DFT results

Q: What does r2SCAN+D3(BJ) give for GeCl<sub>3</sub>F<sub>3</sub>Si in C2/m, #12 (at 3 GPa)?
A: The directionally averaged hole effective mass (harmonic mean) is 1.331 m₀.

Q: What does DFT-PBEsol give for Na<sub>3</sub>AuS<sub>2</sub> in R32, #155?
A: The directionally averaged hole effective mass (harmonic mean) is 1.558 m₀.

Task: estimate the HISS+SOC result for C<sub>4</sub>H<sub>20</sub>B<sub>4</sub>Br<sub>2</sub>N<sub>2</sub>O<sub>6</sub> in P-1, #2 (at 3 GPa) (remark: doubtful).
Answer: directionally averaged hole effective mass (harmonic mean) 3.743 m₀

Q: What does TASK give for PbMgSe<sub>2</sub> in Amm2, #38?
A: The directionally averaged hole effective mass (harmonic mean) is 0.183 m₀.

Task: estimate the HLE17 result for Cs<sub>2</sub>MgCdP<sub>2</sub> in P-4m2, #115 (remark: doubtful).
Answer: directionally averaged hole effective mass (harmonic mean) 0.817 m₀

Task: estimate the DFT-r2SCAN result for HfZrSi<sub>2</sub>O<sub>8</sub> in Cm, #8.
Answer: directionally averaged hole effective mass (harmonic mean) 3.147 m₀

Task: estimate the DFT-PBEsol result for TaNb<sub>2</sub>VO<sub>10</sub> in Cm, #8 (at 8 GPa).
Answer: directionally averaged hole effective mass (harmonic mean) 1.779 m₀

Task: estimate the DFT-PBEsol result for Ag2AlGaGeO6 in C2.
Answer: directionally averaged hole effective mass (harmonic mean) 1.958 m₀ and median energy of optical excitations 7.322 eV

Q: What does DFT-r2SCAN give for RbBaP in F-43m, #216 (remark: doubtful)?
A: The directionally averaged hole effective mass (harmonic mean) is 1.270 m₀.

Q: What does DFT-r2SCAN give for PbZn<sub>2</sub>O<sub>3</sub> in Immm, #71 (remark: doubtful)?
A: The directionally averaged hole effective mass (harmonic mean) is 0.939 m₀.

Q: What does DFT (LDA) give for gahnite (zinc aluminate) (+1.5% shear strain between [001] and [110]) (remark: doubtful)?
A: The directionally averaged hole effective mass (harmonic mean) is 0.962 m₀.

Task: estimate the GLLB-SC result for cotunnite HfO2 in Pnma (+3% biaxial strain in the (001) plane).
Answer: directionally averaged hole effective mass (harmonic mean) 1.003 m₀